Computed values

amorphous InGaZnO4, O atom (bonded to 2 In and 1 Ga; 3.85 Å from the defect) at interstitial H (charge -1; as a hydroxyl; nearest metals Ga at 2.5 Å, Ga at 2.7 Å, In at 2.8 Å, Ga at 3.2 Å and Zn at 3.2 Å) by DFT (r2SCAN) (remark: such values missed their lab check; a learned potential made the glass; it may ionize in a larger cell; metals trap two of the electrons, and in HSE06 such forms are almost never as stable as charge +1; includes a lasting rearrangement of the glass) -> nuclear quadrupole coupling constant C_Q of ¹⁷O 4.32 MHz, electric-field-gradient (EFG) asymmetry η 0.49